Simulation summary

Task: estimate the TM result for Al5As3Sb2 [Imm2] (+3% biaxial strain in the (001) plane, other dimensions held).
Answer: energy relative to the unstrained cell 19.93 meV/atom and mean in-plane stress, positive in tension 4.007 GPa

Task: estimate the vdW-DF2 result for Cs2GeCl5Br [#107].
Answer: lowest optical phonon at the zone centre (negative if imaginary) 51.14 cm⁻¹

Task: estimate the DFT-LDA result for rhombohedral LaAlO3 [#167] (remark: without LO-TO splitting).
Answer: highest zone-center phonon frequency 779 cm-1

Task: estimate the WC result for Cs2SeI4 [#139] (+1.2% biaxial strain in the (001) plane).
Answer: energy relative to the unstrained cell 0.382 meV/atom and mean in-plane stress, positive in tension 0.128 GPa

Q: What does HSE give for ScAsSe [#139]?
A: The lowest optical phonon at the zone centre (negative if imaginary) is -306.4 cm⁻¹.

Task: estimate the DFT-LDA result for Ge5Si3 [Cm] (-1% biaxial strain in the (010) plane).
Answer: energy relative to the unstrained cell 2.553 meV/atom and mean in-plane stress, positive in tension -1.885 GPa

Task: estimate the vdW-DF result for Mg3SnTe4 [#123].
Answer: elastic constant C44 25.34 GPa, Poisson's ratio (Hill average) 0.223, longitudinal speed of sound in a polycrystal 4.043 km/s, transverse speed of sound in a polycrystal 2.414 km/s and elastic Debye temperature 255.3 K

Task: estimate the HSE result for Rh6CuNiAl4 [#139] (-2.25% biaxial strain in the (100) plane, other dimensions held).
Answer: computed band gap 0.00 eV